Simulation summary

Ni9Au2O13 [P2/m] was studied in r²SCAN, where its calculated density equals 7.12 g/cm3, its formation energy with respect to competing phases equals 86 meV/atom, its E_coh per atom equals 4.50 eV/atom and its D(E_F) equals 0.19 per eV per atom.

Ag2SiSe3 [Cmc21] was studied in r2SCAN+rVV10, where its calculated density equals 5.51 g/cm3, its formation energy with respect to competing phases equals 40 meV/atom and its E_coh per atom equals 3.50 eV/atom.

Mn2Co11Pt7 [P-1] was studied in r²SCAN, where its calculated density equals 13.66 g/cm3, its formation energy with respect to competing phases equals 74 meV/atom, its E_coh per atom equals 5.09 eV/atom and its D(E_F) equals 0.63 per eV per atom.

LaIr2Al9 [I41/amd] was studied in r²SCAN, where its calculated density equals 6.35 g/cm3, its formation energy with respect to competing phases equals 20 meV/atom, its E_coh per atom equals 4.85 eV/atom and its D(E_F) equals 0.38 per eV per atom.